Simulation summary

Formula	Symmetry	Case	Functional	Result
PtPd4Se8	R-3m	-	r²SCAN+SOC	N(E) within ~0.4 eV of E_F 0.395 states/eV per atom
Fe2Si	P-3m1	Ge on the Si site, on 1 of 12 sublattice sites	HSE06 hybrid DFT	N(E) within ~0.4 eV of E_F 0.361 states/eV per atom; degree of spin polarisation around E_F -29.55 %; M_tot per cell 53.29 μ_B; maximum site-projected spin moment 2.972 μ_B
YZr5Zn6	Immm	-	DFT (PBEsol)	N(E) within ~0.4 eV of E_F 0.708 states/eV per atom
Zr6CN5	C2/m	As on the N site (site 2 of 3), 20% As doping	DFT (PBEsol)	N(E) within ~0.4 eV of E_F 0.300 states/eV per atom
Ba2Pd4ZnAs3	P-4m2	-	HSE12s	N(E) within ~0.4 eV of E_F 0.384 states/eV per atom
Y4RhAl	F-43m	Tl substituting for Al, 1 in 4	optB88-vdW	N(E) within ~0.4 eV of E_F 0.859 states/eV per atom
Zr4GaC2P	P-6m2	Hf on the Zr site (site 2 of 2), 6.25% Hf doping	DFT-LDA	N(E) within ~0.4 eV of E_F 0.429 states/eV per atom
Mn3Ru3ZnP4	P-6m2	As on the P site (9-fold site), on 1 of 12 sublattice sites	DFT (PBEsol)	N(E) within ~0.4 eV of E_F 0.680 states/eV per atom; degree of spin polarisation around E_F -5.74 %; M_tot per cell 13.1 μ_B; maximum site-projected spin moment 1.528 μ_B